DFT results

Crystal, Space group, System, Theory, Calculated band gap [eV]
LaSbO4 (lanthanum orthoantimonate), "I41/a, no. 88", "(001) slab, 8.7 Å thick film", optB88-vdW, 2.99
BaPt2Al2, P4/nmm, "(100) surface, 4.4 Å film", MS1, 0.00